Calculated properties

ordered Zr₀.₂₅Ti₀.₇₅O₂ (I4̄2m)
functional: DFT-PBEsol
remark: doubtful: it includes the strain energy of another functional's geometry
energy of mixing ΔE_mix (reference states: ZrO₂ and TiO₂, both in space group P42/nmc): -7.112 meV/atom

beta-nickel monoaluminide(110) surface, 12.2 Å thick layer
functional: DFT-PBEsol
specific surface energy: 1.8 J m⁻²

rutile GeO2 (P42/mnm), (101) surface, 7.2 Å film
functional: DFT (LDA)
electron affinity χ: 6.6 eV

2H-WSSe, freestanding sheet, 3-layer slab
functional: DFT (LDA)
remark: doubtful
ionization potential (IP): 4.0 eV

SnGe2 (P3m1), neutral Ge-on-Sn antisite (site 2 of 2), 24-atom cell
functional: DFT-r2SCAN
mean outward displacement of first-shell atoms from the defect site: -0.120 Å
largest displacement magnitude among host-lattice atoms: 0.155 Å

ordered Zr₀.₅Ti₀.₅O₂(010) surface (P2₁/m), 7.2 Å thick layer
functional: WC
electron affinity χ: 3.7 eV

LiNbO3-type ZnGeO3 (R3c)
functional: DFT-HSE06
theoretical maximum bandgap in the neighbourhood of the Fermi energy: 3.500 eV
theoretical energy gap between occupied and unoccupied states: 3.500 eV

PbTiCl6 (R3), sheet, 1 layer
functional: GLLB-SC
theoretical VBM–CBM gap: 3.3 eV

Cs6ZnSnS6 (Cm), Cl substituting for S (site 2 of 4), 1 in 12
functional: HSE06@PBE
theoretical maximum bandgap in the neighbourhood of the Fermi energy: 1.007 eV
theoretical energy gap between occupied and unoccupied states: 0.944 eV
total spin magnetic moment of the cell: 1 μ_B
largest atomic spin magnetic moment: 0.170 μ_B

NaI, (110) film, about 11 Å thick, with Rb for the outermost Na
functional: DFT-PBEsol
electron affinity χ: 1.2 eV

TiZr3SSe7 (P3m1), neutral Se vacancy (site 1 of 7), 36-atom cell, from the pure elements
functional: PET-MAD-S 1.6 (machine-learned potential)
remark: doubtful: it includes the strain energy of another functional's geometry
formation energy: 2.8 eV

ordered Sn₀.₂Si₀.₃Ge₀.₅ (Imm2)
functional: DFT (LDA)
enthalpy of formation: 0.1 eV atom⁻¹

W2Se3Te (P-3m1)
functional: DFT-PBEsol
theoretical maximum bandgap in the neighbourhood of the Fermi energy: 0.281 eV
theoretical energy gap between occupied and unoccupied states: 0.281 eV

SnGeSb4Te8 (Cm)
functional: PBE+D3(BJ)
enthalpy of formation: -0.1 eV atom⁻¹

IrCo2Ni (P3m1), Li substituting for Ni, 11.1% Li
functional: DFT-PBE
a: 2.615 Å
unit-cell parameter c: 8.197 Å
mean distance between the dopant and its 12 nearest neighbours: 2.605 Å
volumetric strain based on volume per atom: 0.046 %

TaNiSi (F4̄3m)
functional: DFT-PBEsol
a: 5.609 Å
crystal density: 10.08 g/cm^3
mean nearest-neighbour distance: 2.429 Å
smallest interatomic separation: 2.429 Å